First-principles data

## ordered Nb<sub>0.25</sub>Ta<sub>0.75</sub> (Cmmm, No. 65), fixed NbW<sub>3</sub> cell
DFT (r2SCAN) results
mean distance to the nearest neighbour: 2.768 Å
mean distance from the Ta site to its first shell of neighbours: 2.914 Å